formula	functional	radius of the largest interstitial hole, to the nearest nucleus [Å]
Σ59 (553)[1-10] symmetric tilt grain boundary in bcc W	r²SCAN	2.18
Σ31 (7-32)[11-2] symmetric tilt grain boundary in fcc Ir	r²SCAN	2.25